{"formula": "reaction Sc(CH3C(O)CHC(CH2)O)(acac)2* → Sc(acac)2* + CH3C(O)CHC(CH2)O* on Al/Sc-terminated Al3Sc(111)", "case": "acac: acetylacetonate", "xc": "rev-vdW-DF2", "Sc–O distance in the transition state, breaking bond [Å]": 2.80, "imaginary frequency of the transition state (magnitude, rigid slab) [cm^-1]": 53, "net Bader charge on the adsorbate in the activated complex [e]": -1.68, "ZPE correction to Ea,fwd [eV]": 0.03}